Simulation summary

At the ωB97M-V//ωB97X-D3(BJ) level, gaseous TiH2Cl (name: chlorodihydridotitanium) shows a Ti 3d share of the orbital emptied by vertical ionization of 73 %, a Ti 4s share of the orbital emptied by vertical ionization of 15 %, a H 1s share of the orbital emptied by vertical ionization of 5 %, a share of the orbital emptied by vertical ionization that lies outside the free atoms' occupied shells of 6 % and a root-mean-square radius of the orbital emptied by vertical ionization of 1.2 Å. According to ωB97M-V//ωB97X-D3(BJ), gaseous Ti(O)H (name: hydridooxotitanium) has a Ti 3d share of the orbital emptied by vertical ionization of 94 %, a share of the orbital emptied by vertical ionization that lies outside the free atoms' occupied shells of 6 % and a root-mean-square radius of the orbital emptied by vertical ionization of 1.0 Å.